Calculated properties

[rev-vdW-DF2//r2SCAN+rVV10] amorphous-phase Al2O3, θ(F) = 7.2 nm⁻², reaction Al* + F* + H2(g) → AlH* + HF(g) at a top Al atom (originally bonded to 2 O and 2 F), 1.11 nm² surface cell (remark: not checked against measurements; one patch of a glass that a learned potential made; the surface is metastable, as it has a lower form): ΔE of ligand uptake = 1.68 eV